Computed values

Within r2SCAN+rVV10, the reaction O-H* + Ru(cymene)(chd) → O-Ru(cymene)(chd·H)* (Ru(cymene)(chd) = (1,3-cyclohexadiene)(p-cymene)ruthenium) at a full inhibitor layer of bis(dimethylamino)dimethylsilane (bound by SiMe2(NMe2)2 + H* → SiC4H12N* + C2H7N; 2.1 per nm²), less one molecule per cell, on amorphous SiO2 with 4.1 OH/nm² (surface cell area 1.45 nm²) (remark: not checked against measurements; one patch of a glass that a learned potential made; the reference layer relaxed to a lower form; the slab has a lower form) is found to have a ΔETS (vs. separated reactants) of -0.07 eV, an activation energy from the adsorbed state of 0.88 eV, a TS energy on the inhibited surface relative to that on the uninhibited surface, each at its best site of 0.57 eV and an energy of the adsorbed products relative to the separated reactants of -0.28 eV. Within optB88-vdW//r2SCAN+rVV10, the reaction HfCp(NMe2)3 → C11H22HfN3* + H* (by C-H scission; HfCp(NMe2)3 = (cyclopentadienyl)tris(dimethylamido)hafnium) at a full inhibitor layer of HCOOH (bound by HCOOH → CHO2* + ½ H2; 7.4 per nm²), less one molecule per cell, on clean (110) facet of W (surface cell area 1.48 nm²) (remark: not checked against measurements) is found to have a ΔETS (vs. separated reactants) of -0.10 eV, an activation energy from the adsorbed state of 1.07 eV and a TS energy on the inhibited surface relative to that on the uninhibited surface, each at its best site of 2.42 eV. Within optB88-vdW//r2SCAN+rVV10, the reaction [CHO2]* + Mo(CO)6 → [CHO2]Mo(CO)5* + CO at a full inhibitor layer of HCOOH (bound by HCOOH + OH* → CHO2* + H2O; 4.5 per nm²) on amorphous Al2O3 with 7.2 OH/nm² (surface cell area 1.11 nm²) (remark: not checked against measurements; one patch of a glass that a learned potential made; the slab has a lower form) is found to have a ΔETS (vs. separated reactants) of 0.55 eV, an activation energy from the adsorbed state of 1.30 eV, an energy of the adsorbed products relative to the separated reactants of -0.02 eV and an overall reaction energy, separated reactants to separated products of 0.13 eV. The reaction N-H* + Mo(NtBu)2(NMe2)2 → N-Mo(NtBu)2(NMe2)* + HNMe2 (Mo(NtBu)2(NMe2)2 = bis(tert-butylimido)bis(dimethylamido)molybdenum) at a full inhibitor layer of acetylacetone (enol) (bound by Hacac + NH2* → C5H7O2* + NH3; 3.4 per nm²), less one molecule per cell, on NH2/NH-terminated amorphous Si3N4 (4.3 NH2/nm², 4.3 NH/nm²) (surface cell area 1.16 nm²) was studied in r2SCAN+rVV10 (remark: not checked against measurements; from a constrained structure, not a true saddle; its edge-sharing tetrahedra may be unusually reactive; one patch of a glass that a learned potential made; the slab has a lower form), where its ΔETS (vs. separated reactants) equals 2.36 eV and its TS energy on the inhibited surface relative to that on the uninhibited surface, each at its best site equals 2.78 eV.